First-principles data

DFT-r2SCAN run on SrLaGa4 in P6/mmm, no. 191 finished: bulk modulus K = 58 GPa
DFT-r2SCAN run on La2Rh5Zn2In in P4/mbm, no. 127 finished: ε_1 at 633 nm = -1.2, imaginary relative permittivity (2nk) at 633 nm = 17
DFT-r2SCAN run on CaRh6Sb3As in P-6m2, no. 187 finished: N(E_F) with SOC = 0.54 per eV per atom
DFT-r2SCAN run on BaTiO3 in C2/c, no. 15 finished: distance between the nearest titanium and oxygen atoms = 1.74 Å, distance between the nearest barium and oxygen atoms = 2.57 Å
DFT-r2SCAN run on Ba3Al2Ge2 in Immm, no. 71 finished: unscreened plasma frequency = 2.05 eV, Fermi velocity v_F (rms) = 3.65 ×10⁵ m/s, figure of merit ρ_0λ = 45.0 ×10⁻¹⁶ Ω m², lowest free-carrier plasma energy = 0.60 eV, ħω_p (max) = 2.88 eV, ρ × λ (best axis) = 24.1 ×10⁻¹⁶ Ω m²
DFT-r2SCAN run on In5Sn2Bi in Pbam, no. 55 finished: tin electric field gradient (V_zz) = -6.29 ×10²¹ V/m², asymmetry parameter of the electric field gradient at Sn = 0.61, bismuth electric field gradient (V_zz) = 32.8 ×10²¹ V/m², asymmetry parameter of the electric field gradient at Bi = 0.85, size of the Bi NMR quadrupolar coupling C_Q = 334 MHz, highest Bi NQR frequency = 52.3 MHz
DFT-r2SCAN run on Mg4SnN4 in P-1, no. 2 finished: conduction-band effective mass = 0.20 m_0
r2SCAN shifted to the HSE06 gap run on TiVSe3 in R-3 finished: real part of the refractive index at 589 nm with the electric field perpendicular to c = 2.83, n_c(589 nm) = 3.47
r2SCAN shifted to the HSE06 gap run on Ba2(HF)3(AsF6)(BF4)2F in P63/mmc finished: long-wavelength index of refraction = 1.37, ε_inf = 1.88, 589 nm refractive index = 1.38, birefringence in the long-wavelength limit = 0.010, birefringence at a wavelength of 589 nm = 0.011, ν_d = 120
DFT-r2SCAN run on Y2Mg3Pd4 in P-3m1, no. 164 (remark: elastically unstable) finished: crystal density = 6.48 g/cc
DFT-r2SCAN run on CaNi2Si in R-3m finished: R at λ = 450 nm = 48 %, R at λ = 550 nm = 42 %, R at λ = 633 nm = 51 %, R at λ = 650 nm = 53 %
DFT-r2SCAN run on Cr3Mn in Immm, no. 71 finished: cell volume per atom = 14 Å^3/atom
r2SCAN+rVV10 run on La4As2PTe in P2/m finished: unscreened plasma frequency = 3.29 eV, Fermi velocity v_F (rms) = 6.95 ×10⁵ m/s, figure of merit ρ_0λ = 31.7 ×10⁻¹⁶ Ω m², lowest free-carrier plasma energy = 3.19 eV, ħω_p (max) = 3.40 eV, ρ × λ (best axis) = 30.2 ×10⁻¹⁶ Ω m²
DFT-r2SCAN run on Na4SnSi2Se6 in C2, no. 5 finished: E_hull = 0.0 meV/atom, cohesive energy = 3.43 eV atom⁻¹, crystal density = 3.79 g/cc, formation energy with SOC = -0.963 eV atom⁻¹
DFT-r2SCAN run on LiEu4B3N6 in Im-3m finished: bulk modulus K = 82 GPa
DFT-r2SCAN run on Zr2Fe2RhIrAl2 in P-4m2, no. 115 finished: zirconium electric field gradient (V_zz) = 1.57 ×10²¹ V/m², asymmetry parameter of the electric field gradient at Zr = 0.93, size of the Zr NMR quadrupolar coupling C_Q = 6.69 MHz, highest Zr NQR frequency = 1.79 MHz, rhodium electric field gradient (V_zz) = 0.36 ×10²¹ V/m², asymmetry parameter of the electric field gradient at Rh = 0.00